{"formula": "β-Si3N4(0001) with 6.0 OH and 6.0 NH per nm²", "case": "band of the antisymmetric Si-N stretch of NH bonded to two Si (one mode per cell), 1.5 nm² cell", "xc": "rev-vdW-DF2", "remark": "such values missed their lab check in r2SCAN+rVV10; less sure, as it couples to atoms that were held", "vibrational frequency in the harmonic approximation [cm⁻¹]": 878}
{"formula": "a free-standing (101) film of 6 cation layers cut from tetragonal (P42/nmc) HfO2", "case": "indexed on a 3.6 × 3.6 × 5.2 Å cell, bare, doped with 1 La for Hf and 1 F for O per 45 Å² cell, dopants in the second cation layer", "xc": "r2SCAN+rVV10", "remark": "not checked against measurements; the doped film is only metastable", "solution energy (taking up hexagonal La2O3 and HF and giving off monoclinic HfO2 and H2O) [eV per La]": -1.188, "doping-induced shift of the dopant-side vacuum level relative to the far-side vacuum level [eV]": 0.41}
{"formula": "θ-copper dialuminide", "case": "Fe on the Al site (FeAl)", "xc": "r²SCAN", "remark": "not checked against measurements", "trace of the relaxation volume tensor [Å³]": -4.2, "solute local moment [μ_B]": 2.9, "defect-induced change in total magnetic moment [μ_B]": 3.0, "slope of the defect formation energy versus biaxial strain in the (001) plane (tensile positive) [meV/%]": 7, "dE_f/dε (uniaxial stress ∥ [100], tensile ε > 0) [meV/%]": 2}
{"formula": "otherwise H-covered Si(001)-2×1", "case": "band of the symmetric Si-H stretch of SiH3 bonded to Si (one mode per cell) at the reacting site after the step Si2H6(g) → Si2H5* + H* (at the two atoms of one dimer (bare Si and bare Si)), 2.4 nm² cell", "xc": "rev-vdW-DF2", "remark": "the product may have lower forms", "vibrational frequency in the harmonic approximation [cm⁻¹]": 2129}
{"formula": "gas-phase dissociative electron attachment e⁻ + Rh(allyl)(CO) → Rh(allyl)⁻ + CO", "xc": "r2SCAN-D4//ωB97X-D3(BJ)", "remark": "not checked against measurements", "thermochemical threshold Eth(0 K) [eV]": 1.98}
{"formula": "H-passivated Si0.5Ge0.5(001)-(2×1) strained to the Si lattice constant (−2.0%)", "case": "reaction H* + H* → H2(g) (recombinative desorption) at the two atoms of one dimer (Si-H and Ge-H), periodic surface cell, 2.36 nm²", "xc": "transition-state theory on rev-vdW-DF2//r2SCAN+rVV10", "remark": "r2SCAN+rVV10 missed its lab check on barriers; a higher saddle may lie on the way; one random arrangement of the alloy; other bonds change too; the surface rearranged as it relaxed", "base-10 logarithm of the barrier-crossing rate constant in s⁻¹ at 400 °C": -0.8, "base-10 logarithm of the barrier-crossing rate constant in s⁻¹ at 600 °C": 2.5, "base-10 logarithm of the barrier-crossing rate constant in s⁻¹ at 800 °C": 4.6, "base-10 logarithm of the barrier-crossing rate constant in s⁻¹ at 1000 °C": 6.0}
{"formula": "amorphous In-Ga-Zn oxide (In:Ga:Zn = 2:1:1)", "case": "O atom (of a hydroxyl; neighbours Ga at 2.12 Å (which has 6 O), In at 2.18 Å (6 O), In at 2.33 Å (6 O); H at 0.978 Å; 0.98 Å from the defect) at interstitial H (charge +1; as a hydroxyl; nearest metals In at 2.6 Å, In at 2.8 Å, Ga at 2.8 Å, In at 2.9 Å and Ga at 3.1 Å)", "xc": "HSE06 ΔSCF on r2SCAN geometries", "remark": "a learned potential made the glass; without the cell's charged background, about 0.2 eV higher per unit of positive charge", "O 1s BE shift vs. mean O BE of the defect-free film [eV]": 2.10}
{"formula": "an O vacancy near the interface of nitrided SiO2 on the polar faces of 4H-SiC", "case": "3.0 Å into the amorphous SiO2 from interface 1, the Si face, (0001), of 4H-SiC against nitrided SiO2, at a site bonded to 2 Si", "xc": "HSE06", "remark": "one site in one model; a metastable level; this method missed its lab check", "(+1/0) charge transition level above the VBM of 4H-SiC [eV]": 0.45, "EC − E(+1/0) for 4H-SiC [eV]": 2.69, "Et − Ev (+1/0), a-SiO2 [eV]": 2.98, "Ec − E(+1/0), amorphous SiO2 [eV]": 4.49}